MnFe2Co3 (110) in #123, slab: large
functional: DFT-r2SCAN
adsorption energy of N by r2SCAN: -1.29 eV
adsorption energy of O by r2SCAN: -1.11 eV
adsorption energy of N less that of O by r2SCAN: -0.18 eV